With r2SCAN+rVV10, we obtain for a surface Co atom (bonded to 7 Si, and to Zr of the adsorbate; 0.6 Å below the adsorbate-free surface's top heavy atom; one of 3 alike) beside intact adsorbed Zr(NEtMe)4 on CoSi₂(111) (bare, Si-Co-Si termination) (coverage = 0.91/nm2) a shortest bond length Co-Si of 2.27 Å, a longest bond length Co-Si of 2.34 Å and a bond length Co-Zr (to the adsorbate) of 3.23 Å.